First-principles data

DFT-PBEsol gives BeZn2O3 [#36] a formation energy per atom of -1.9 eV atom⁻¹. DFT-HSE06 predicts that Sc2SbTe [#166] has a formation energy per atom of -1.2 eV atom⁻¹. rVV10 gives RbZnSb [#194] (remark: doubtful: it includes the strain energy of another functional's geometry) a formation energy per atom of -0.4 eV atom⁻¹. DFT-PBEsol predicts that Ag2TiS3 [#36] has a formation energy per atom of -0.7 eV atom⁻¹.